DFT results

Within r2SCAN, orthorhombic strontium orthogermanate (Fddd) (ε_[100] = -0.8%, uniaxial) is found to have a cell volume per atom of 16.1 A^3/atom.
MnCo3Al2 (P-3m1) was studied in AM05, where its net magnetic moment μ equals 0.68 μ_B/atom.
cubic LiMgNiPb (F-43m) was studied in PBEsol, where its minimum optical phonon frequency ω_min at the Γ point (imaginary modes negative) equals 125.2 cm-1.
Within mBJ, AlIn5P6 (P31m) is found to have a calculated direct gap Eg,dir of 1.935 eV.
Within WC, rhombohedral Co2CrGaO6 (R3) (+0.8% (0001) biaxial strain) is found to have a net magnetic moment μ of 0.30 μ_B/atom.
Within HSE06+D3(BJ), C28H24N2O4S4 (P-1) (at 3 GPa) is found to have an electron effective mass of 1.43 m0.
Within PBEsol, hexagonal RbSrSb (P63/mmc) is found to have an electron effective mass of 0.36 m0.
Within SevenNet-l3i5 (machine-learned potential), Fe5PdPt6 (Immm) is found to have a minimum optical phonon frequency ω_min at the Γ point (imaginary modes negative) of 43.33 cm-1.
rhombohedral NaLaIn2I6 (R3) (ε_[0001] = -3%, uniaxial) was studied in PBEsol, where its cell volume per atom equals 42.6 A^3/atom.
Within SCAN, SO3 (P21/c) (+3% biaxial strain in the (001) plane) is found to have an onset of the high-absorption region (α ≥ 10/μm) of 6.889 eV, a reflectivity R(λ = 589 nm) of 6.516 %, a 589 nm refractive index of 1.685, a k at 589 nm of 0.000, a 193 nm refractive index of 2.057 and a k at 193 nm of 0.009.
Within PBEsol+SOC, tetragonal MnFe4Al3 (P4/mmm) (ε_[001] = +2%, uniaxial) (remark: doubtful: the run may have ended in a false, metastable or unconverged electronic or spin state) is found to have a net magnetic moment μ of 0.24 μ_B/atom.
V7Ni (I4/mmm) was studied in r2SCAN, where its DOS near EF (about ±0.2 eV) equals 0.919 states/eV per atom.